Calculated properties

* beta-B₂Mo, molybdenum-site gallium, 1 of 8 replaced: HSE substitution energy E_sub 3.3 eV
* Nb3Se4 (P63/m), Te substituting for Se (6-fold site), 1 in 24: LDA electronic DOS in a window of about ±0.4 eV centered on the Fermi energy 0.479 states/eV per atom
* rhombohedral HfS₂Sn(101̄0) slab (R3̄m), film 10.0 angstroms in thickness: GGA-PBEsol workfunction 4.4 eV
* orthorhombic MgSTe₃Zn₃ (Amm2), sulfur-site phosphorus, 1 of 4 replaced: r²SCAN a-axis length 4.214 angstrom, lattice parameter b 8.540 angstrom, c 12.14 angstrom, average distance from the dopant site to its 4 nearest neighbors 2.358 angstrom, relative change in volume per atom -0.338 %
* Sc5SiTe4 (I4/m), (100) surface, 18.2 Å film: GGA-PBEsol theoretical energy gap 0.0 eV
* TaWSi4 (P4/mmm), (101) surface, 12.0 Å film: r²SCAN+SOC workfunction 5.0 eV
* hexagonal N₆NbTa₄V (P6̄), neutral vacancy on the tantalum sublattice (site 2 of 3), 36-atom host supercell, chemical potentials taken from the elemental phases: r²SCAN-L (remark: doubtful: it includes the strain energy of another functional's geometry) defect formation energy 4.7 eV
* Sr2TiCrO6 (Fm-3m), Cl substituting for O, 1 in 24: GGA-PBEsol electronic DOS in a window of about ±0.4 eV centered on the Fermi energy 0.261 states/eV per atom, spin polarization P close to the Fermi level 98.05 %, net spin magnetization integrated over the cell 9 Bohr magnetons, largest single-site spin moment (m_max) 1.827 Bohr magnetons
* trigonal Ba₂Rh (P3̄m1), neutral vacancy on the rhodium sublattice (site 2 of 2), 36-atom supercell, Ba-rich conditions: HSE (remark: doubtful: it includes the strain energy of another functional's geometry) defect formation energy -0.7 eV
* trigonal AlW₂(112̄0) slab (P3̄m1), film 13.3 angstroms in thickness: MS-PBEl (remark: doubtful: it includes the strain energy of another functional's geometry) specific surface energy 2.7 J m-2
* BaAg2VS4 (I222), (010) surface, 7.0 Å film: r²SCAN ionization potential (IP) 5.0 eV
* tetragonal AlIn₃Pd₄ (P4/mmm), neutral palladium-on-indium antisite defect (next to 1 Al, 5 In and 8 Pd), supercell of 32 atoms: r²SCAN+D3(BJ) electronic DOS in a window of about ±0.4 eV centered on the Fermi energy 0.338 states/eV per atom
* La3Pt2Ge4 (C2/m): GGA-PBEsol volume 22 Å³ per atom
* tetragonal Ga₆NbTi (P4/mmm), gallium-site lead (next to 8 Ga and 4 Nb), 1 of 24 replaced: HISS electronic DOS in a window of about ±0.4 eV centered on the Fermi energy 0.188 states/eV per atom
* tetragonal GaNi₂Pt(100) slab (I4̄m2), film 7.5 angstroms in thickness: HISS electronic DOS in a window of about ±0.2 eV centered on the Fermi energy 0.504 states/eV per atom
* tetragonal Al₃Co₂Mn(110) slab (P4/mmm), film 4.0 angstroms in thickness: HSE12s (remark: doubtful) workfunction 4.3 eV
* monoclinic F₂NiS₆ (C2/m): r²SCAN theoretical largest energy gap near the Fermi level 1.173 eV, theoretical ε(lowest unoccupied) − ε(highest occupied) 1.173 eV
* orthorhombic BiInS₄Zn (Imma), neutral vacancy on the sulfur sublattice (next to 1 Bi, 2 In and 1 Zn), supercell of 28 atoms: r²SCAN average outward relaxation of the first-neighbor shell around the defect 0.117 angstrom, maximum host-atom displacement Δr_max 1.501 angstrom
* cubic CoFe₂Sn (F4̄3m): BEEF-vdW electronic DOS in a window of about ±0.4 eV centered on the Fermi energy 0.757 states/eV per atom, spin polarization P close to the Fermi level -33.32 %, largest single-site spin moment (m_max) 2.726 Bohr magnetons
* orthorhombic GeNi₅ (Cmmm): r²SCAN formation energy -0.1 eV/atom
* monoclinic Hf₄S₂Se₅Te (Pm), selenium-site arsenic (site 4 of 5), 1 of 20 replaced: rVV10 substitution energy E_sub 1.9 eV
* monoclinic Cd₃MgO₆Zn₂ (Cm), neutral vacancy on the oxygen sublattice (site 6 of 6), 24-atom host supercell, chemical potentials taken from the elemental phases: TM (remark: doubtful: it includes the strain energy of another functional's geometry) defect formation energy 3.0 eV
* tetragonal PtRu(110) slab (P4/nmm), film 5.7 angstroms in thickness: r²SCAN ⟨dNN⟩ 2.602 angstrom, film thickness (nucleus to nucleus) 3.784 angstrom, minimum interatomic distance 2.520 angstrom
* Tl2SiSe3 (P-1), neutral Se-on-Tl antisite (8-fold site), 36-atom cell: GGA-PBEsol (remark: doubtful) net spin magnetization integrated over the cell 0.333 Bohr magnetons, largest single-site spin moment (m_max) 0.093 Bohr magnetons
* rhombohedral MoNi₂Si₃(112̄0) slab (R3m), film 7.5 angstroms in thickness: r²SCAN workfunction 4.7 eV
* tetragonal Ir₂SnU₂(100) slab (P4/mbm), film 11.4 angstroms in thickness: r²SCAN magnetization M 0.8 μB per atom
* orthorhombic N₂TaZr₃ (Cmcm): r²SCAN+D3(BJ)-ATM volume 15 Å³ per atom
* monoclinic Al₂O₆SrTi(100) slab (C2/c), film 7.8 angstroms in thickness: AM05 theoretical energy gap 4.5 eV
* tetragonal AuPt₁₂Sb₃ (P4/mmm), neutral interstitial antimony, supercell of 32 atoms: r²SCAN (remark: doubtful: the cell's symmetry or starting geometry may have kept it from a lower structure) maximum host-atom displacement Δr_max 1.058 angstrom
* monoclinic Nb₂Te₃(110) slab (P2₁/m), film 9.5 angstroms in thickness: HSE (remark: doubtful: this k-mesh is coarse for a metal) ionization potential (IP) 4.1 eV
* TaW2MoN4 (P-6m2), C substituting for N (next to 3 Mo and 3 W), 1 in 16: rMS-RPBEl (remark: doubtful: it includes the strain energy of another functional's geometry) substitution energy E_sub -0.2 eV
* rhombohedral AuBa₂IO₂ (R3̄m): rev-vdW-DF2 me* 0.62 m0